Simulation summary

Calculations on Gd-155 Mossbauer data on Gd$_4$B$_3$C$_4$ (P2/m) with DFT-r2SCAN yield an average isomer shift relative to the SmPd$_3$ source of 0.45 mm/s.
Calculations on the 151Eu Mössbauer spectrum of EuSnSi3O9 (P-6c2) with DFT-r2SCAN yield a chemical isomer shift of europium with respect to EuF$_3$ of -15.2 mm/s, a Eu quadrupole coupling constant of 21.44 mm/s, a principal EFG component V$_{zz}$ at the Eu site of 17.1 ×10²¹ V/m² and an asymmetry parameter of the electric field gradient at Eu of 0.00.
With DFT-r2SCAN, we obtain for Rh$_5$GaS$_8$ (F-43m) a Ga 4s projected DOS at the Fermi level (states/eV per Ga atom) of 0.010, a Ga 4p projected DOS at the Fermi level (states/eV per Ga atom) of 0.10, a Rh 4d projected DOS at the Fermi level (states/eV per Rh atom) of 0.78 and a S 3p projected DOS at the Fermi level (states/eV per S atom) of 0.26.
With DFT-r2SCAN, we obtain for LaPt3Ga2 (P6/mmm) a Re ε$_r$ at 633 nm wavelength of -1.5 and a dielectric loss factor ε″ at 633 nm wavelength of 13.